- crystalline Hf3YC4 on amorphous HfO2 with 4.5 O/nm² between them: DFT (r2SCAN) (remark: a learned potential made the glass) separated-electrode WF 4.545 eV
- crystalline ZrC/ZrO<sub>2</sub> interface, with 7 interfacial O atoms per nm²: DFT (r2SCAN) (remark: a learned potential made the glass) separated-electrode WF 5.072 eV
- crystalline Rh/ZrO<sub>2</sub> interface, with 4.5 interfacial O atoms per nm²: DFT (r2SCAN) (remark: a learned potential made the glass) separated-electrode WF 5.945 eV, unrelaxed work of separation 1.650 J m⁻²
- Zn<sub>3</sub>Pt/HfO<sub>2</sub> interface: DFT (r2SCAN) (remark: a learned potential made the glass) separated-electrode WF 4.203 eV, unrelaxed work of separation 1.250 J m⁻²
- crystalline Mo<sub>3</sub>ZrN<sub>4</sub>/Al<sub>2</sub>O<sub>3</sub> interface, with 7 interfacial O atoms per nm²: DFT (r2SCAN) (remark: a learned potential made the glass) separated-electrode WF 5.540 eV
- Nb<sub>3</sub>Co/ZrO<sub>2</sub> interface: DFT (r2SCAN) (remark: a learned potential made the glass) separated-electrode WF 3.916 eV, unrelaxed work of separation 3.284 J m⁻²
- crystalline Tc<sub>3</sub>Ta/ZrO<sub>2</sub> interface, with 7 interfacial O atoms per nm²: DFT (r2SCAN) (remark: a learned potential made the glass) separated-electrode WF 5.370 eV, unrelaxed work of separation 2.599 J m⁻²
- crystalline HfTa/HfO<sub>2</sub> interface, with 2 interfacial O atoms per nm²: DFT (r2SCAN) (remark: a learned potential made the glass) separated-electrode WF 3.855 eV, unrelaxed work of separation 3.541 J m⁻²
- crystalline Nb on amorphous ZrO2 with 4.5 O/nm² between them: DFT (r2SCAN) (remark: a learned potential made the glass) separated-electrode WF 4.832 eV, unrelaxed work of separation 3.218 J m⁻²
- crystalline ScZrN<sub>2</sub>/HfO<sub>2</sub> interface, with 4.5 interfacial O atoms per nm²: DFT (r2SCAN) (remark: a learned potential made the glass) separated-electrode WF 5.295 eV
- Pt<sub>3</sub>Bi/ZrO<sub>2</sub> interface: DFT (r2SCAN) (remark: a learned potential made the glass) separated-electrode WF 4.215 eV, unrelaxed work of separation 0.568 J m⁻²
- largely disordered PdSc/Al<sub>2</sub>O<sub>3</sub> interface, with 4.5 interfacial O atoms per nm²: DFT (r2SCAN) (remark: a learned potential made the glass) separated-electrode WF 3.337 eV
- crystalline MoN/HfSiO<sub>4</sub> interface: DFT (r2SCAN) (remark: a learned potential made the glass) separated-electrode WF 3.593 eV, unrelaxed work of separation 1.187 J m⁻²
- largely disordered Ta3Ba on amorphous Al2O3 with 2 O/nm² between them: DFT (r2SCAN) (remark: a learned potential made the glass) separated-electrode WF 2.601 eV, unrelaxed work of separation 2.988 J m⁻²
- largely disordered Ni<sub>3</sub>Zr/HfO<sub>2</sub> interface: DFT (r2SCAN) (remark: a learned potential made the glass) separated-electrode WF 3.559 eV, unrelaxed work of separation 3.374 J m⁻²
- crystalline Au on amorphous Al2O3 with 4.5 O/nm² between them: DFT (r2SCAN) (remark: a learned potential made the glass) separated-electrode WF 6.216 eV, unrelaxed work of separation 1.945 J m⁻²
- crystalline Hf<sub>3</sub>MoC<sub>4</sub>/ZrO<sub>2</sub> interface, with 4.5 interfacial O atoms per nm²: DFT (r2SCAN) (remark: a learned potential made the glass) separated-electrode WF 5.047 eV
- crystalline TaWN<sub>2</sub>/ZrO<sub>2</sub> interface, with 2 interfacial O atoms per nm²: DFT (r2SCAN) (remark: a learned potential made the glass) separated-electrode WF 5.650 eV, unrelaxed work of separation 1.992 J m⁻²
- CdRu/Al<sub>2</sub>O<sub>3</sub> interface: DFT (r2SCAN) (remark: a learned potential made the glass) separated-electrode WF 3.874 eV, unrelaxed work of separation 0.615 J m⁻²
- crystalline Ta3Ru on amorphous Al2O3: DFT (r2SCAN) (remark: a learned potential made the glass) separated-electrode WF 4.641 eV, unrelaxed work of separation 3.043 J m⁻²
- largely disordered Y<sub>3</sub>Ni/ZrO<sub>2</sub> interface, with 2 interfacial O atoms per nm²: DFT (r2SCAN) (remark: a learned potential made the glass) separated-electrode WF 3.068 eV, unrelaxed work of separation 4.652 J m⁻²
- crystalline Lu/ZrO<sub>2</sub> interface, with 2 interfacial O atoms per nm²: DFT (r2SCAN) (remark: a learned potential made the glass) separated-electrode WF 3.170 eV, unrelaxed work of separation 6.038 J m⁻²
- CuGa/HfSiO<sub>4</sub> interface: DFT (r2SCAN) (remark: a learned potential made the glass) separated-electrode WF 4.347 eV, unrelaxed work of separation 0.368 J m⁻²
- Ru<sub>3</sub>Re/Al<sub>2</sub>O<sub>3</sub> interface: DFT (r2SCAN) (remark: a learned potential made the glass) separated-electrode WF 4.426 eV, unrelaxed work of separation 1.568 J m⁻²